Simulation summary

We ran RPBE//rev-vdW-DF2 on dissociation of adsorbed SiH$_2$F$_2$ into SiHF$_2$* and H* on Si-terminated TaSi$_2$(10$\bar{1}$2) and found that its activation barrier from the adsorbed reactant is 0.11 eV and its energy of the transition state relative to the gas-phase reactant is -0.02 eV. We ran r2SCAN-D4//ωB97X-D3(BJ) on gaseous VI4 (name: vanadium tetraiodide) (remark: not checked against measurements; probably a little low, as the bonds to iodine come out too short) and found that its vertical electron affinity is 3.26 eV and its anion vertical detachment energy is 3.70 eV. When a C atom (bonded to 2 H, N and C; C-N 1.47 Å, C-C 1.56 Å) of gaseous bis(1-dimethylamino-2-methyl-2-propoxo)germanium (Ge(dmamp)2) (single molecule in vacuum) is calculated with PBEsol ΔSCF on r2SCAN+rVV10 geometries, the core-level C 1s binding energy (from the vacuum level, calibrated to one measured line) is 290.72 eV and the core-level C 1s binding-energy shift (relative to C bonded to 4 H in gaseous CH4) is -0.12 eV. When a free-standing (100) film of 8 cation layers cut from tetragonal (P42/nmc) Hf0.5Zr0.5O2 (indexed on a 3.6 × 3.6 × 5.2 Å cell, Hf and Zr in alternate planes, at +3% biaxial strain, bare) is calculated with LDA on r2SCAN+rVV10 geometries (remark: not checked against measurements; it may have no barrier to the lower form; only metastable), the surface energy (mean of both faces, relative to the equally strained crystal) is 1.80 J/m², the energy relative to the bulk monoclinic (P21/c) phase without strain is 719.8 meV per cation and the magnitude of the difference between its faces' vacuum levels is 0.00 eV. We ran HSE06 on r2SCAN+rVV10 geometries on polar orthorhombic HfO$_2$ (space group Pca2_1) with 12.5% of the cations replaced by Sc and 12.5% by Nb (σ = 0, Hf$_{24}$Sc$_4$Nb$_4$O$_{64}$ SQS (one configuration), homogeneous P reversal through P4_2/nmc) and found that its calculated band gap (at the transition state) is 4.76 eV. We ran scalar-relativistic r2SCAN on a single gas-phase pair of neutral Na and Sr atoms (lowest state identified, negative values mean the strontium end is negative) and found that its dipole moment (0.5 Å apart) is 3.30 D, its dipole moment (0.6 Å apart) is 1.01 D, its dipole moment (0.7 Å apart) is 2.38 D, its dipole moment (0.8 Å apart) is 2.13 D, its dipole moment (0.9 Å apart) is 2.48 D and its dipole moment (1 Å apart) is 2.33 D. When the BN(a) → B(a) + N(a) dissociation step on the Al/Ni-terminated NiAl(110) facet is calculated with rev-vdW-DF2 (remark: not checked against measurements), the reaction energy (each species adsorbed separately) is 0.70 eV. When SiH$_4$ on β-Si$_3$N$_4$(0001) with 6.0 Cl and 6.0 NH per nm² (molecularly adsorbed at 0.67 per nm²) is calculated with r2SCAN+rVV10, the shortest nonbonded distance from adsorbate Si to surface Cl is 3.63 Å and the largest change in Si-H bond length on adsorption is 0.002 Å. When the MnP-type NiSi(010) / 7 atomic planes of N-terminated rock-salt TiN(111) / bcc W(110) junction (listed from the bottom up, matched at 4:15:16 surface cells, strained by up to 4.1%, close-packed rows parallel) is calculated with LAK + Landauer transport (remark: the same calculation in r2SCAN missed its lab check on sharp joins of pure metals; an idealized interface; may not be converged; a lower structure may exist), the specific resistance is 7.76 fΩ m², the mean electron reflection probability (incident from the lower NiSi) is 81.1 %, the mean electron reflection probability (incident from the upper W) is 84.8 % and the Landauer conductance per area is 0.1069 ×10¹⁵ S/m². We ran LAK on r2SCAN geometries on an O atom (bonded to 4 Zn; 3.19 Å from the defect) at interstitial H (charge -1; as H on metal; nearest metals Zn at 1.7 Å, Zn at 1.9 Å, Zn at 2.3 Å, Zn at 2.6 Å and Zn at 3.1 Å) in amorphous In-Zn-O with In:Zn = 1:5 (remark: such values missed their lab check; a learned potential made the glass; usually not the lowest form at this charge) and found that its quadrupole coupling C_Q of ¹⁷O is -1.91 MHz. We ran rev-vdW-DF2 on the band of the Ge-H stretch of GeH bonded to three Ge (one mode per cell) at the reacting site before the step PH3(g) → PH2* + H* (at two bonded surface atoms (bare Ge and bare Ge)) on otherwise H-covered Ge(110) (1.4 nm² cell) and found that its harmonic wavenumber is 1924 cm-1. We ran PBEsol on r2SCAN geometries on silver diffusion via vacancies in Mo$_2$N (I4$_1$/amd) (replacing molybdenum, with a molybdenum-site vacancy as its partner) (remark: not checked against measurements; the host's order may not be its lowest; the perfect host can distort, which makes this less sure; activation energies built on it missed their lab check) and found that its migration barrier (in all three dimensions) is 3.48 eV and its top of the highest hop in which the guest moves (above the lowest guest-vacancy pair) is 1.41 eV. We ran ωB97M-V//ωB97X-D3(BJ) on gaseous RuI4 (name: ruthenium tetraiodide) (remark: not checked against measurements; a ground state's spin is unsure) and found that its adiabatic electron affinity is 3.84 eV. We ran HSE on an interfacial Ge dangling bond (Si₂Ge back-bonds) at SiO$_2$ on unstrained Si$_{0.5}$Ge$_{0.5}$(001) (in the Si$_{0.5}$Ge$_{0.5}$, 1.4 Å away from interface 1) (remark: one site in one model; this method failed its lab check on Si and SiC) and found that its transition level above valence band of amorphous SiO2 (0/-1) is 4.89 eV and its transition level below conduction band of amorphous SiO2 (0/-1) is 2.58 eV. When a surface O atom (bonded to 2 Hf, and to Hf of the adsorbate; 0.7 Å below the adsorbate-free surface's top heavy atom) beside the adsorbed product of the step O-Hf(NEtMe)3* + H2O → O-Hf(NEtMe)2(OH)* + HNEtMe (earlier: Hf(NEtMe)4 binds at O-H and loses NEtMe as HNEtMe) on hydroxylated monoclinic HfO$_2$ (001) facet with 7.6 μ-OH groups per nm² (0.95 nm⁻² coverage) is calculated with r2SCAN+rVV10 (remark: the product may have lower forms), the shortest bond length O-Hf is 2.03 Å, the longest bond length O-Hf is 2.14 Å and the bond length O-Hf (to the adsorbate) is 2.17 Å. We ran r²SCAN on an O atom (bonded to 2 In and 2 Zn; 3.55 Å from the defect) at interstitial H (charge -1; as H on metal; nearest metals Zn at 1.8 Å, In at 2.0 Å, Zn at 2.1 Å, Ga at 3.1 Å and Ga at 3.4 Å) in amorphous InGaZnO4 (cooled at 3 K/ps) (remark: such values missed their lab check; a learned potential made the glass; usually not the lowest form at this charge; includes a lasting rearrangement of the glass) and found that its quadrupole coupling C_Q of ¹⁷O is -1.54 MHz and its field-gradient asymmetry η is 0.19. When the reaction MoO2(acac)2* + H* → MoO2(acac)* + Hacac* on Mo(110) precovered with 9.1 H per nm² (1.75 nm² cell, Hacac: acetylacetone (enol), acac: acetylacetonate) is calculated with rev-vdW-DF2 (remark: the barrier may be too high, as the path starts above the reactants' lowest state; the barrier may be too low, as DFT didn't follow the whole path; a lower path may have been missed; DFT didn't follow the whole path), the Mo-O distance in the transition state (breaking bond) is 2.27 Å, the O-H distance in the transition state (forming bond) is 2.62 Å, the magnitude of the transition state's imaginary frequency (rigid slab) is 73 cm-1, the net Bader charge on the adsorbate in the transition state is -3.36 e and the zero-point correction to the forward barrier is 0.01 eV. When the complex formed by a carbon-on-silicon antisite defect and substitutional fluorine on the carbon site in 4H-SiC (4H polytype, charge +3, on the Si site with 4 C at 1.88 to 1.89 Å and the C site with 4 Si at 1.88 to 1.90 Å, atom: C with 3 C at 1.52 to 1.53 Å, part of the defect) is calculated with PBEsol ΔSCF on r2SCAN geometries (remark: such values missed their lab check; less sure, as charge may have moved towards the hole), the core-level C 1s binding-energy shift (relative to the mean over C's sites in the perfect crystal) is 3.98 eV. We ran transition-state theory on HSE06-D3(BJ)//r2SCAN+rVV10 on the reaction Ge2H6(g) → GeH3* + GeH3* (dissociative adsorption) at two bonded surface atoms (bare Si and bare Si) on otherwise H-terminated Si(110) (cell cross-section 1.25 nm² parallel to the surface) (remark: r2SCAN+rVV10 missed its lab check on barriers) and found that its log10 of the rate of crossing the barrier in s⁻¹ (from the gas at 1 Torr, per free site, 400 °C) is 3.2, its log10 of the rate of crossing the barrier in s⁻¹ (from the gas at 1 Torr, per free site, 600 °C) is 2.9, its log10 of the rate of crossing the barrier in s⁻¹ (from the gas at 1 Torr, per free site, 800 °C) is 2.7, its log10 of the rate of crossing the barrier in s⁻¹ (from the gas at 1 Torr, per free site, 1000 °C) is 2.7, its log10 of the rate constant of crossing the barrier in s⁻¹ (from the adsorbed state, 400 °C) is 9.6 and its log10 of the rate constant of crossing the barrier in s⁻¹ (from the adsorbed state, 600 °C) is 10.4. When the bimolecular oxidative-addition reaction between Pt(CH$_3$)$_2$(g) and SiH$_2$Cl$_2$(g) producing Pt(SiH$_2$Cl)(CH$_3$)$_2$Cl(g) is calculated with PW6B95-D3(BJ)//ωB97X-D3(BJ) (remark: the same calculation in ωB97M-V missed its lab check on activation energies), the transition-state enthalpy at 298 K (relative to the separated reactants, singlet path, step 2 of 2) is -55.2 kJ/mol. When copper in an interstitial position in Ta$_5$N$_6$ (P6$_3$/mcm) is calculated with r²SCAN, the Bader charge of Cu is 0.77 e, the magnetic moment of Cu is 0.0 μB, the relaxation volume is 4.8 Å³ and the shortest Cu-N distance is 2.18 Å. We ran a mean-field microkinetic model on optB88-vdW//rev-vdW-DF2 (worse than guessing on published processes) on thermal Ir ALD on Ir(111) with CpIr(C2H4)2 as the precursor and (CH$_3$)$_3$CNH$_2$ as the co-reactant (doses: 10 Pa for 2 s then 100 Pa for 10 s, with 5 s purges) (remark: this model missed its lab check; the model has no sink for the precursor's carbon, so any that stays limits growth; no growth of Ir, with solid C favoured; that may be false, as this functional puts deposition too far uphill) and found that its net Ir growth per cycle (100 °C) is 0.00 atoms/nm², its net Ir growth per cycle (200 °C) is 0.00 atoms/nm², its net Ir growth per cycle (300 °C) is 0.00 atoms/nm² and its net Ir growth per cycle (400 °C) is 0.00 atoms/nm². We ran r²SCAN on the Σ5 (310)[001] symmetric tilt grain boundary in fcc Cu (pulled along its normal at 0 K with the lateral lattice held, 40-site bicrystal 3.6 Å across at its narrowest with boundaries 12 Å apart, 450 eV cutoff, strain counted from the clean bicrystal's length) and found that its distance between the Cu-Cu neighbours that the load stretches most (at 0% strain) is 2.89 Å and its radius of the largest void, to the nearest nucleus (at 0% strain) is 2.0 Å. We ran optB88-vdW//rev-vdW-DF2 on the reaction Al(CH3CH(CH2)CH3)(Cp)* → Al(Cp)* + CH3CH(CH2)CH3* on Al-terminated Al3Ta(110) (remark: the same calculation in rev-vdW-DF2 missed its lab check; an earlier saddle may be higher) and found that its activation barrier from the adsorbed reactant is 0.48 eV.